{"compound": "amorphous In-Zn oxide (In:Zn = 1:1)", "system": "O atom (bonded to 3 In and 1 Zn; to 1 In and 3 Zn without the defect; 1.48 Å from the defect) at interstitial H (charge -1; as a hydroxyl; nearest metals Zn at 2.0 Å, In at 2.4 Å, In at 2.7 Å, In at 2.7 Å and In at 3.0 Å)", "method": "r²SCAN", "remark": "such values missed their lab check; a learned potential made the glass; metals trap two of the electrons, and in HSE06 such forms are almost never as stable as charge +1", "quadrupole coupling C_Q of ¹⁷O [MHz]": 3.31, "field-gradient asymmetry η": 0.31}
{"compound": "amorphous In-Ga-Zn oxide (In:Ga:Zn = 3:1:1)", "system": "O atom (neighbours Ga at 1.84 Å (which has 4 O), In at 2.08 Å (5 O), In at 2.16 Å (6 O)), defect-free, quenched sample 4, 1 eV broadening, energy scale calibrated to ZnO's measured peak", "method": "r2SCAN with a full core hole", "remark": "not checked against measurements; a learned potential made the glass", "peak cross-section of the O K-edge absorption (1st of 2 peaks) [Mb]": 0.94, "peak cross-section of the O K-edge absorption (2nd of 2 peaks) [Mb]": 0.78}
{"compound": "clean (110) facet of W", "system": "reaction C2H3O2* + NH3 → AcOH + NH2* at a full inhibitor layer of acetic acid (bound by AcOH → C2H3O2* + ½ H2; 7.4 per nm²), in-plane cell area 1.48 nm²", "method": "optB88-vdW//r2SCAN+rVV10", "remark": "r2SCAN+rVV10 missed its lab check on layers' densities and losses", "activation barrier (from the adsorbed state) [eV]": 1.69, "transition-state energy (relative to the separated reactants) [eV]": 1.48, "reaction energy (from the separated reactants to the adsorbed products) [eV]": 1.18, "reaction energy (from the separated reactants to the separated products) [eV]": 1.82, "reaction energy (from the separated reactants to the separated products, with the surface annealed) [eV]": 1.11, "desorption energy of the gaseous product [eV]": 0.64}
{"compound": "aqueous cleavage of the Si-O bond of Si(C3H7)(OH)2-OSiH3 (a cluster model of a low-k film or a silane's monolayer) by water (helped by H3PO4)", "system": "3 extra explicit H2O, [etchant] = 1 M, direct, adduct-free alternative to the lowest pathway found", "method": "ωB97M-V/SMD//B3LYP-D4", "remark": "this method missed its lab check", "Gibbs energy barrier at 25 °C (largest rise from the reactants or any minimum reached first) [kJ/mol]": 100.8}
{"compound": "3C-SiC", "space_group": "F-43m, no. 216", "system": "point defect K_{C}, charge state +3, free-carrier scattering neglected, defect concentration 1 × 10²⁰ cm⁻³", "method": "r2SCAN + T-matrix and Boltzmann transport", "remark": "this method missed its lab check on dopants that give free carriers; the defect's scattering is probably a little low; may not be converged in the phonon mesh", "lattice thermal conductivity at 300 K (free paths limited by boundaries to 20 nm) [W/(m K)]": 27.9, "lattice thermal conductivity at 300 K (free paths limited by boundaries to 100 nm) [W/(m K)]": 59.7, "lattice thermal conductivity at 300 K (free paths limited by boundaries to 1000 nm) [W/(m K)]": 98.9}
{"compound": "Ge(001)-2×1 with adsorbed H on all spectator sites", "system": "band of the antisymmetric Si-H stretch of SiH3 bonded to Ge (4 modes per cell) at the reacting site after the step Si2H6(g) → SiH3* + SiH3* (at the two atoms of one dimer (bare Ge and bare Ge)), 2.6 nm² per periodic cell", "method": "rev-vdW-DF2", "remark": "not checked against measurements; the product may have lower forms", "infrared intensity (per cell, field normal to the surface) [km/mol]": 21}
{"compound": "initially bare amorphous InGaZnO4, after adsorbing 1.7 HBr per nm²", "system": "1.16 nm² cell", "method": "r2SCAN+rVV10", "remark": "a rebuilt layer, which a real surface needn't reach; one patch of a glass that a learned potential made", "number of broken back bonds in the cell": 1}
{"compound": "ordered Hf0.5Zr0.5O2", "space_group": "Pc, no. 7", "system": "point defect V_{O}, polar orthorhombic phase, Hf and Zr in alternate (001) planes, charge -1, spin 1/2, on the O site with 2 Hf and 2 Zr at a mean 2.19 Å, about C1 symmetry, nucleus: Zr with 6 O at 2.10 to 2.42 Å, with the most spin", "method": "PBEsol on HSE06 geometries", "remark": "hardly checked against measurements for such a metal; the orbital term is left out, and may be large; the isotropic part lacks core polarization", "axial ⁹¹Zr hyperfine coupling b (A∥ = a + 2b) [MHz]": 7.16}